Simulation summary

compound  space group  system  method  remark  result  lab value
hexagonal ordered FrZn0.5Cd0.5As  #187  2/2 superlattice  PET-MAD-S 1.6 (machine-learned potential)  -  shear modulus (Hill average) 16.11 GPa; Young's modulus (Hill average) 41.07 GPa; elastic constant C11 69.79 GPa; elastic constant C12 26.57 GPa; elastic constant C13 10.87 GPa; elastic constant C33 46.87 GPa  -
YHf2N3  P-3m1  -  PET-OMat-S (machine-learned potential)  -  shear modulus (Hill average) 147.2 GPa; Young's modulus (Hill average) 361.1 GPa; elastic constant C11 406.3 GPa; elastic constant C12 119.4 GPa; elastic constant C13 135.6 GPa; elastic constant C33 390.0 GPa  -
Ti6TeS  C2/m  2 + 2 superlattice  PET-OMAD-S (machine-learned potential)  -  shear modulus (Hill average) 49.31 GPa; Young's modulus (Hill average) 130.8 GPa; Poisson's ratio (Hill average) 0.327; longitudinal speed of sound in a polycrystal 5.810 km/s; transverse speed of sound in a polycrystal 2.947 km/s; elastic Debye temperature 387.6 K  -
tetragonal ordered Fe2CoSi0.5Ge0.5  #115  1/1 superlattice  PET-OMat-S (machine-learned potential)  -  shear modulus (Hill average) 91.97 GPa; Young's modulus (Hill average) 241.6 GPa; Poisson's ratio (Hill average) 0.313; longitudinal speed of sound in a polycrystal 6.476 km/s; transverse speed of sound in a polycrystal 3.376 km/s; elastic Debye temperature 500.1 K  -
tetragonal Ba4GeP  #123  -  PET-OMat-S (machine-learned potential)  -  shear modulus (Hill average) 5.23 GPa; Young's modulus (Hill average) 14.63 GPa; elastic constant C11 31.84 GPa; elastic constant C12 28.00 GPa; elastic constant C13 11.90 GPa; elastic constant C33 48.21 GPa  -
TaNb2Ge2  P4/mbm  -  PET-MAD-S 1.6 (machine-learned potential)  -  shear modulus (Hill average) 82.63 GPa; Young's modulus (Hill average) 212.5 GPa; elastic constant C11 277.7 GPa; elastic constant C12 132.1 GPa; elastic constant C13 114.6 GPa; elastic constant C33 222.1 GPa  -
tetragonal Co6NiPt  #123  1/1 superlattice  EAM (force field)  -  shear modulus (Hill average) 59.22 GPa; Young's modulus (Hill average) 160.2 GPa; elastic constant C11 274.3 GPa; elastic constant C12 107.2 GPa; elastic constant C13 164.8 GPa; elastic constant C33 206.5 GPa  -
MnMoIr6  P-6m2  1 + 1 superlattice  PET-OMat-S (machine-learned potential)  -  shear modulus (Hill average) 144.9 GPa; Young's modulus (Hill average) 369.4 GPa; highest zone-centre vibration of the computed cell 201.7 cm⁻¹; Poisson's ratio (Hill average) 0.275; longitudinal speed of sound in a polycrystal 4.966 km/s; transverse speed of sound in a polycrystal 2.767 km/s  -
tetragonal MnMoCo2Ni4  #123  1/1 superlattice  PET-OMat-S (machine-learned potential)  -  shear modulus (Hill average) 102.0 GPa; Young's modulus (Hill average) 259.4 GPa; elastic constant C11 281.3 GPa; elastic constant C12 160.6 GPa; elastic constant C13 135.6 GPa; elastic constant C33 279.8 GPa  -
orthorhombic ScTiAu2  #25  1/1 superlattice  SevenNet-l3i5 (machine-learned potential)  -  shear modulus (Hill average) 24.15 GPa; Young's modulus (Hill average) 67.47 GPa; highest zone-centre vibration of the computed cell 188.7 cm⁻¹; Poisson's ratio (Hill average) 0.397; longitudinal speed of sound in a polycrystal 3.607 km/s; transverse speed of sound in a polycrystal 1.491 km/s  -
tetragonal Mn2FeIr2CoAl2  #115  -  PET-OMat-S (machine-learned potential)  -  shear modulus (Hill average) 94.80 GPa; Young's modulus (Hill average) 245.1 GPa; elastic constant C11 349.5 GPa; elastic constant C12 81.96 GPa; elastic constant C13 159.2 GPa; elastic constant C33 274.9 GPa  -
Ba2CuAgSb2  P-6m2  1 + 1 superlattice  SOGGA  -  shear modulus (Hill average) 29.93 GPa; Young's modulus (Hill average) 74.59 GPa; highest zone-centre vibration of the computed cell 174.9 cm⁻¹; Poisson's ratio (Hill average) 0.246; longitudinal speed of sound in a polycrystal 3.667 km/s; transverse speed of sound in a polycrystal 2.128 km/s  -
orthorhombic ordered CrCoAl0.5Ga0.5  #38  1/1 superlattice  MACE-MPA-0 (machine-learned potential)  -  shear modulus (Hill average) 70.80 GPa; Young's modulus (Hill average) 181.2 GPa; Poisson's ratio (Hill average) 0.280; longitudinal speed of sound in a polycrystal 5.550 km/s; transverse speed of sound in a polycrystal 3.068 km/s; elastic Debye temperature 448.0 K  -
tetragonal HfInN2  #123  1/1 superlattice  PET-OMat-S (machine-learned potential)  -  shear modulus (Hill average) 61.27 GPa; Young's modulus (Hill average) 165.6 GPa; Poisson's ratio (Hill average) 0.351; longitudinal speed of sound in a polycrystal 5.029 km/s; transverse speed of sound in a polycrystal 2.407 km/s; elastic Debye temperature 346.2 K  -
hexagonal ordered HfRuSi0.5Ge0.5  #187  1/1 superlattice  MACE-MPA-0 (machine-learned potential)  -  shear modulus (Hill average) 45.92 GPa; Young's modulus (Hill average) 126.1 GPa; elastic constant C11 283.3 GPa; elastic constant C12 227.2 GPa; elastic constant C13 81.95 GPa; elastic constant C33 215.2 GPa  -
orthorhombic CrV2C  #63  -  SevenNet-0 (machine-learned potential)  doubtful: it relaxed to a cell whose proportions differ from the given one's by over 8%  shear modulus (Hill average) 59.60 GPa; Young's modulus (Hill average) 164.8 GPa; highest zone-centre vibration of the computed cell 550.4 cm⁻¹; Poisson's ratio (Hill average) 0.383; longitudinal speed of sound in a polycrystal 6.892 km/s; transverse speed of sound in a polycrystal 3.007 km/s  -
orthorhombic SrCaAg  #63  -  MACE-MPA-0 (machine-learned potential)  -  shear modulus (Hill average) 10.99 GPa; Young's modulus (Hill average) 27.88 GPa; Poisson's ratio (Hill average) 0.269; longitudinal speed of sound in a polycrystal 3.058 km/s; transverse speed of sound in a polycrystal 1.719 km/s; elastic Debye temperature 174.0 K  -
monoclinic ZnCdTaN3  #8  1/1 superlattice  PET-OMAD-S (machine-learned potential)  -  shear modulus (Hill average) 43.48 GPa; Young's modulus (Hill average) 117.8 GPa; highest zone-centre vibration of the computed cell 852.5 cm⁻¹; Poisson's ratio (Hill average) 0.354; longitudinal speed of sound in a polycrystal 4.884 km/s; transverse speed of sound in a polycrystal 2.321 km/s  -
Ti2FeRh  Fm-3m  -  MACE-MPA-0 (machine-learned potential)  -  shear modulus (Hill average) 63.63 GPa; Young's modulus (Hill average) 170.1 GPa; elastic constant C11 259.6 GPa; elastic constant C12 129.9 GPa; elastic constant C44 62.85 GPa; highest zone-centre vibration of the computed cell 254.6 cm⁻¹  -
tetragonal BaMg2AuCd  #107  -  SevenNet-0 (machine-learned potential)  doubtful: it relaxed to a cell whose proportions differ from the given one's by over 8%  shear modulus (Hill average) 10.69 GPa; Young's modulus (Hill average) 29.14 GPa; elastic constant C11 51.12 GPa; elastic constant C12 24.26 GPa; elastic constant C13 31.83 GPa; elastic constant C33 42.35 GPa  -
FeCoRuGe  F-43m  1 + 1 superlattice  PET-OMat-S (machine-learned potential)  -  shear modulus (Hill average) 57.73 GPa; Young's modulus (Hill average) 158.5 GPa; highest zone-centre vibration of the computed cell 223.3 cm⁻¹; Poisson's ratio (Hill average) 0.372; longitudinal speed of sound in a polycrystal 5.503 km/s; transverse speed of sound in a polycrystal 2.480 km/s  -
hexagonal NbWIr6  #187  1/1 superlattice  MACE-MPA-0 (machine-learned potential)  -  shear modulus (Hill average) 190.9 GPa; Young's modulus (Hill average) 492.6 GPa; highest zone-centre vibration of the computed cell 199.7 cm⁻¹; Poisson's ratio (Hill average) 0.290; longitudinal speed of sound in a polycrystal 5.696 km/s; transverse speed of sound in a polycrystal 3.096 km/s  -
ZnO  -  -  optB86b-vdW  -  shear modulus (Hill average) 39.42 GPa; Young's modulus (Hill average) 108.0 GPa; elastic constant C11 195.4 GPa; elastic constant C12 118.1 GPa; elastic constant C13 103.5 GPa; elastic constant C33 205.6 GPa  shear modulus = 44 GPa (wurtzite, ceramic), Young's modulus = 124 GPa (wurtzite, Voigt average from measured single-crystal stiffnesses), C11 = 210 GPa (single crystal), C12 = 121.1 GPa (single crystal), C13 = 104.6 GPa (single crystal), C33 = 217 GPa (hexagonal)
Co2Al2Ga  P-3m1  -  SevenNet-l3i5 (machine-learned potential)  -  shear modulus (Hill average) 71.34 GPa; Young's modulus (Hill average) 185.3 GPa; elastic constant C11 239.1 GPa; elastic constant C12 111.6 GPa; elastic constant C13 96.79 GPa; elastic constant C33 295.1 GPa  -